[r²SCAN+rVV10] Fm-3m HoTe(100) on Fm-3m MgO(100) (remark: this method failed a lab check: work of separation): work per unit area to separate the interface into two free surfaces = 0.344 J/m^2
[r²SCAN+rVV10] cubic sodium fluoride (100) on cubic gallium nitride (100): work per unit area to separate the interface into two free surfaces = 0.901 J/m^2, shortest film–substrate distance = 2.28 angstrom, interface dipole (ID) = -2.49 eV
[r²SCAN+rVV10] P63/mmc WSe2(0001) on C2/m NiPS3(001): work per unit area to separate the interface into two free surfaces = 0.328 J/m^2, shortest film–substrate distance = 3.73 angstrom, interface dipole (ID) = 0.0873 eV
[r²SCAN+rVV10] hexagonal magnesium(0001) on tetragonal molybdenum dioxide (101): work per unit area to separate the interface into two free surfaces = 1.73 J/m^2, shortest film–substrate distance = 1.96 angstrom
[r²SCAN+rVV10] Ir(111) on SnO2-ended BaSnO3(001) (cubic perovskite structure) (remark: this method failed a lab check: a work of adhesion's change between two substrates): reversible work per unit area to separate the interface into two free surfaces = 1.89 J/m^2, min(W_sep, 2γ_metal) = 1.89 J/m^2, wetting angle θ = 110 degrees
[r²SCAN+rVV10] cubic iridium(111) on trigonal MgO2H2(0001) (remark: this method failed a lab check: work of separation): work per unit area to separate the interface into two free surfaces = 0.496 J/m^2
[r²SCAN+rVV10] orthorhombic ZrGeTe4(010) on tetragonal copper indium sulfide (110): work per unit area to separate the interface into two free surfaces = 0.343 J/m^2, shortest film–substrate distance = 3.00 angstrom, interface dipole (ID) = -0.563 eV
[r²SCAN+rVV10] orthorhombic barium germanate (001) on rhombohedral RbPrSe2(0001): work per unit area to separate the interface into two free surfaces = 0.250 J/m^2, shortest film–substrate distance = 2.74 angstrom, interface dipole (ID) = 0.383 eV
[r²SCAN+rVV10] Fm-3m SrCl2(111) on P-3m1 HfS2(0001), fit 2: work per unit area to separate the interface into two free surfaces = 0.178 J/m^2, shortest film–substrate distance = 3.25 angstrom, interface dipole (ID) = -0.0119 eV
[r²SCAN+rVV10] monoclinic lutetium niobate (110) on orthorhombic MgTe2O5(010): work per unit area to separate the interface into two free surfaces = 1.57 J/m^2, shortest film–substrate distance = 2.07 angstrom, interface dipole (ID) = -0.984 eV
[r²SCAN+rVV10] Cmcm Nb2B3(010) on P-3m1 MgCl2(0001) (remark: this method failed a lab check: work of separation): work per unit area to separate the interface into two free surfaces = 0.306 J/m^2
[r²SCAN+rVV10] Fm-3m Co2FeAl(100) on F-43m AlSb(100) (remark: this method failed a lab check: work of separation): work per unit area to separate the interface into two free surfaces = 3.01 J/m^2
[r²SCAN+rVV10] rhombohedral yttrium oxyfluoride (0001) on monoclinic manganese phosphorus trisulfide (001): work per unit area to separate the interface into two free surfaces = 0.257 J/m^2, shortest film–substrate distance = 2.90 angstrom, interface dipole (ID) = 0.107 eV
[r²SCAN+rVV10] orthorhombic antimony trisulfide (100) on orthorhombic ZrGeTe4(010): work per unit area to separate the interface into two free surfaces = 0.370 J/m^2, shortest film–substrate distance = 3.51 angstrom, interface dipole (ID) = 0.189 eV
[r²SCAN+rVV10] cubic nickel(110) on cubic aluminum antimonide (110) (remark: this method failed a lab check: work of separation): work per unit area to separate the interface into two free surfaces = 3.06 J/m^2
[r²SCAN+rVV10] cubic NdCd(111) on rhombohedral gallium fluoride (01-12) (remark: this method failed a lab check: work of separation): work per unit area to separate the interface into two free surfaces = 2.43 J/m^2